{"compound": "MgZn3O4", "space_group": "Pm", "method": "PBEsol", "ΔE vs. Pc order [meV/atom]": 0.156}
{"compound": "triclinic TaNbP2", "space_group": "P1", "system": "ordered variant in Imm2", "method": "PET-MAD-S 1.6+D3(BJ) (machine-learned potential)", "ΔE vs. Pc order [meV/atom]": -1.183}